Calculated properties

thermal ALD of Ru on Ru(0001) using Ru(acac)2(CO)2 and HCHO, doses: 10 Pa for 2 s then 100 Pa for 10 s, with 5 s purges, acac: acetylacetonate by a mean-field microkinetic model on rev-vdW-DF2 (worse than guessing on published processes) (remark: this model missed its lab check; the model has no sink for the precursor's carbon, so any that stays limits growth; no growth of Ru, with solid C favoured; that may be false, as this functional puts deposition too far uphill) → net Ru atom uptake per ALD cycle at 100 °C 0.00 atoms/nm², net Ru atom uptake per ALD cycle at 200 °C 0.00 atoms/nm², net Ru atom uptake per ALD cycle at 300 °C 0.11 atoms/nm², net Ru atom uptake per ALD cycle at 400 °C 0.011 atoms/nm²
thermal ALD of RuSi on Ru/Si-terminated CsCl-type RuSi(110) from Ru(C6H6)(chd), then Si2H6, doses: 10 Pa for 2 s then 100 Pa for 10 s, with 5 s purges, chd: 1,3-cyclohexadiene by a mean-field microkinetic model on rev-vdW-DF2 (worse than guessing on published processes) (remark: this model missed its lab check; growth from the precursor alone may be false; the model has no sink for the precursor's carbon, so any that stays limits growth; no growth of RuSi, with solid SiC favoured; that may be false, as this functional puts deposition too far uphill) → net Ru atom uptake per ALD cycle at 100 °C 0.00 atoms/nm², net Si atom uptake per ALD cycle at 100 °C 0.00 atoms/nm², net Ru atom uptake per ALD cycle at 200 °C 0.00 atoms/nm², net Si atom uptake per ALD cycle at 200 °C 0.00 atoms/nm², net Ru atom uptake per ALD cycle at 300 °C 0.00 atoms/nm², net Si atom uptake per ALD cycle at 300 °C 0.00 atoms/nm²